First-principles data

At the LAK on r2SCAN geometries level, a Zn atom (bonded to 3 O at 1.84 to 1.99 Å) in low-density amorphous structure of InGaZnO₄ at 4.75 grams per cubic centimetre (melt-quench model no. 6, without defects) (remark: such values missed their lab check; a learned potential made the glass) shows a ⁶⁷Zn quadrupole coupling constant (C_Q) of 51.5 MHz.

At the DFT (r2SCAN) level, a Zn atom (bonded to 4 O at 1.89 to 2.07 Å) in amorphous In-Ga-Zn oxide (In:Ga:Zn = 2:1:1) (defect-free, quenched sample 2) (remark: such values missed their lab check; a learned potential made the glass) shows a ⁶⁷Zn quadrupole coupling constant (C_Q) of -14.7 MHz and an EFG tensor asymmetry of 0.63.

According to LAK on r2SCAN geometries, a Zn atom (bonded to 5 O; to 4 O without the defect; 2.70 Å from the defect) at interstitial H (charge -1; as a hydroxyl; nearest metals In at 2.5 Å, Zn at 2.7 Å, Zn at 2.7 Å, Zn at 2.7 Å and Zn at 2.7 Å) in amorphous indium gallium zinc oxide with an atomic ratio of In:Ga:Zn = 1:1:4 (remark: such values missed their lab check; a learned potential made the glass; metals trap two of the electrons, and in HSE06 such forms are almost never as stable as charge +1; includes a lasting rearrangement of the glass) has a ⁶⁷Zn quadrupole coupling constant (C_Q) of -14.1 MHz.

At the DFT (r2SCAN) level, a Zn atom (bonded to 3 O and 1 H; to 4 O without the defect; 1.87 Å from the defect) at an O vacancy holding two H (charge +2; as one H on metal and a hydroxyl; the missing O was bonded to 1 Ga and 3 Zn; nearest metals Ga at 1.9 Å, Zn at 1.9 Å, Zn at 2.1 Å, Zn at 2.8 Å and Zn at 3.3 Å) in amorphous Ga-Zn-O with Ga:Zn = 1:2 (remark: such values missed their lab check; a learned potential made the glass) shows a ⁶⁷Zn quadrupole coupling constant (C_Q) of 41.5 MHz and an EFG tensor asymmetry of 0.16.

At the HSE06 on r2SCAN geometries level, a Zn atom (bonded to 4 O at 1.89 to 2.07 Å) in amorphous In-Ga-Zn oxide (In:Ga:Zn = 1:3:2) (defect-free, quenched sample 7) (remark: such values missed their lab check; a learned potential made the glass) shows a ⁶⁷Zn quadrupole coupling constant (C_Q) of -19.1 MHz.

According to HSE06 on r2SCAN geometries, a Zn atom (neighbours O at 1.89, 2.03 and 2.08 Å; H at 1.63 Å; nearest metal Ga at 2.99 Å; 1.63 Å from the defect) at an O vacancy holding two H (charge 0; as two H on metals; the missing O was bonded to 1 In, 1 Ga and 2 Zn; nearest metals Zn at 1.9 Å, Ga at 1.9 Å, Zn at 2.2 Å, In at 2.8 Å and Ga at 3.4 Å) in amorphous indium gallium zinc oxide with an atomic ratio of In:Ga:Zn = 3:1:2 (remark: such values missed their lab check; a learned potential made the glass) has a ⁶⁷Zn quadrupole coupling constant (C_Q) of 26.9 MHz and an EFG tensor asymmetry of 0.52.

According to DFT (r2SCAN), a Zn atom (bonded to 4 O; 2.94 Å from the defect) at interstitial H (charge -1; as H on metal; nearest metals Zn at 1.6 Å, Zn at 1.7 Å, Zn at 2.9 Å, In at 2.9 Å and Ga at 3.0 Å) in amorphous indium gallium zinc oxide with an atomic ratio of In:Ga:Zn = 5:1:3 (remark: such values missed their lab check; a learned potential made the glass; usually not the lowest form at this charge) has a ⁶⁷Zn quadrupole coupling constant (C_Q) of -21.9 MHz and an EFG tensor asymmetry of 0.09.

At the DFT (r2SCAN) level, a Zn atom (neighbours O at 1.94, 1.99 and 2.14 Å; H at 1.58 Å; nearest metal Zn at 2.77 Å; 1.58 Å from the defect) at an O vacancy holding one H (charge -1; as H on metal; the missing O was bonded to 2 In and 2 Zn; nearest metals Zn at 1.8 Å, In at 2.0 Å, Zn at 2.3 Å, In at 2.7 Å and In at 3.7 Å) in amorphous In-Ga-Zn oxide (In:Ga:Zn = 5:1:6) (remark: such values missed their lab check; a learned potential made the glass; it may ionize in a larger cell; metals trap two of the electrons, and in HSE06 such forms are almost never as stable as charge +1) shows a ⁶⁷Zn quadrupole coupling constant (C_Q) of 24.1 MHz and an EFG tensor asymmetry of 0.65.

According to LAK on r2SCAN geometries, a Zn atom (bonded to 4 O; 2.41 Å from the defect) at interstitial H (charge -1; as a hydroxyl; nearest metals Zn at 2.4 Å, Zn at 2.4 Å, Zn at 2.6 Å, Zn at 2.6 Å and Zn at 3.3 Å) in amorphous Ga-Zn-O with Ga:Zn = 1:5 (remark: such values missed their lab check; a learned potential made the glass; it may ionize in a larger cell; metals trap two of the electrons, and in HSE06 such forms are almost never as stable as charge +1; includes a lasting rearrangement of the glass) has a ⁶⁷Zn quadrupole coupling constant (C_Q) of -21.8 MHz.

At the LAK on r2SCAN geometries level, a Zn atom (neighbours O at 1.90, 1.97, 1.99 and 2.02 Å; nearest metal Zn at 2.78 Å; 2.25 Å from the defect) at an O vacancy (charge +2; the missing O was bonded to 3 In and 1 Zn; nearest metals In at 2.1 Å, In at 2.2 Å, Zn at 2.3 Å, In at 2.7 Å and Zn at 3.2 Å) in amorphous In-Zn oxide (In:Zn = 2:1) (remark: such values missed their lab check; a learned potential made the glass; includes a lasting rearrangement of the glass) shows a ⁶⁷Zn quadrupole coupling constant (C_Q) of -13.5 MHz and an EFG tensor asymmetry of 0.87.

At the LAK on r2SCAN geometries level, a Zn atom (bonded to 5 O; to 4 O without the defect; 2.46 Å from the defect) at interstitial H (charge -1; as a hydroxyl; nearest metals Ga at 2.4 Å, Zn at 2.5 Å, Zn at 2.5 Å, In at 2.5 Å and Zn at 2.6 Å) in amorphous indium gallium zinc oxide with an atomic ratio of In:Ga:Zn = 2:1:3 (remark: such values missed their lab check; a learned potential made the glass; it may ionize in a larger cell; metals trap two of the electrons, and in HSE06 such forms are almost never as stable as charge +1; includes a lasting rearrangement of the glass; the sign means little, as η is near 1) shows a ⁶⁷Zn quadrupole coupling constant (C_Q) of -21.4 MHz.

At the LAK on r2SCAN geometries level, a Zn atom (bonded to 4 O; 3.72 Å from the defect) at interstitial H (charge -1; as H on metal; nearest metals Ga at 1.6 Å, Zn at 2.1 Å, In at 2.7 Å, Zn at 3.2 Å and Ga at 3.3 Å) in amorphous In-Ga-Zn oxide (In:Ga:Zn = 1:3:6) (remark: such values missed their lab check; a learned potential made the glass; usually not the lowest form at this charge; includes a lasting rearrangement of the glass) shows a ⁶⁷Zn quadrupole coupling constant (C_Q) of 43.4 MHz.

According to LAK on r2SCAN geometries, a Zn atom (bonded to 5 O at 2.00 to 2.27 Å) in amorphous In-Ga-Zn oxide (In:Ga:Zn = 1:1:2) (defect-free, quenched sample 4) (remark: such values missed their lab check; a learned potential made the glass) has a ⁶⁷Zn quadrupole coupling constant (C_Q) of -13.2 MHz.

At the r2SCAN with semicore states level, a Zn atom (bonded to 4 O at 1.92 to 2.06 Å) in amorphous indium gallium zinc oxide with an atomic ratio of In:Ga:Zn = 4:2:3 (melt-quench model no. 5, without defects) (remark: such values missed their lab check; a learned potential made the glass) shows a ⁶⁷Zn quadrupole coupling constant (C_Q) of 21.1 MHz.

At the HSE06 on r2SCAN geometries level, a Zn atom (bonded to 4 O; 3.29 Å from the defect) at an O vacancy (charge 0; the missing O was bonded to 2 Ga and 1 Zn; nearest metals Ga at 1.4 Å, Zn at 1.8 Å, Ga at 2.1 Å, Ga at 3.3 Å and Zn at 3.3 Å) in amorphous Ga-Zn-O with Ga:Zn = 1:1 (remark: such values missed their lab check; a learned potential made the glass) shows a ⁶⁷Zn quadrupole coupling constant (C_Q) of 31.5 MHz.

According to r2SCAN with semicore states, a Zn atom (bonded to 4 O at 1.89 to 2.01 Å) in amorphous In-Zn-O with In:Zn = 5:1 (melt-quench model no. 2, without defects) (remark: such values missed their lab check; a learned potential made the glass) has a ⁶⁷Zn quadrupole coupling constant (C_Q) of -14.8 MHz.